DFT results

compound	symmetry	case	functional	result
TaW2Pb	Ama2	-	SCAN	D(E) averaged from about 0.2 eV below to about 0.2 eV above EF 0.466 states/eV per atom
CuMoFe2Pt4	P4/mmm	-0.75% biaxial strain in the (001) plane	EAM (force field)	energy difference ΔE with respect to the unstrained lattice 0.598 meV/atom; average in-plane stress (tensile positive) -0.985 GPa